Computed values

Crystal  Symmetry  Case  Method  Workfunction [eV]
Sr2GaSnN  P21/m  (012) surface  DFT (r2SCAN)  3.2
AlN3Sc4  No. 194  (10-10) surface plane  r2SCAN+rVV10  3.0
Heusler GaNi2Sc  -  (210) surface plane, no spin  DFT (r2SCAN)  3.8
Co3Fe4  No. 166  (10-14) surface plane  DFT (r2SCAN)  4.1
HfTi2C3  Immm  (010) surface  DFT (r2SCAN)  4.4
Bi3Sr5  No. 193  (0001) surface plane  DFT (PBEsol)  2.2
Au2La  No. 74  (031) surface plane  DFT (PBEsol)  3.2
Al4CoGe2Lu2  No. 139  (001) surface plane, no spin  DFT (r2SCAN)  3.0
Ba3Pt4Sb4  No. 71  (015) surface plane  r2SCAN+rVV10  3.8
SiZr3  No. 86  (120) surface plane  r2SCAN+rVV10  3.7
BaSb2  No. 11  (310) surface plane  r2SCAN+rVV10  3.7
Mo2O6Sc  No. 136  (101) surface plane  DFT (r2SCAN)  5.3
MoNb5  No. 12  (31-3) surface plane  DFT (r2SCAN)  4.5
Si3Sr5  No. 140  (112) surface plane  DFT (r2SCAN)  2.1
Au5InSi  No. 123  (101) surface plane  DFT (r2SCAN)  4.5
Au3Pd  No. 139  (112) surface plane  RPBE  5.0
SiY2  No. 63  (001) surface plane  DFT (PBEsol)  3.4
Nb4RuTa4  No. 139  (210) surface plane  DFT (r2SCAN)  4.0
Cr2Ru  No. 227  (331) surface plane  DFT (r2SCAN)  3.9
Nb3Ta8W2  No. 2  (001) surface plane  DFT (r2SCAN)  3.6
As2Pt2Sr  No. 14  (010) surface plane  DFT (r2SCAN)  4.0
β1-AlCu3  No. 225  (110) surface plane  DFT (r2SCAN)  4.8
B6Ir3Lu2  No. 65  (131) surface plane  DFT (r2SCAN)  4.3
Ru2Ge  Pnma  (001) surface  DFT (r2SCAN)  4.6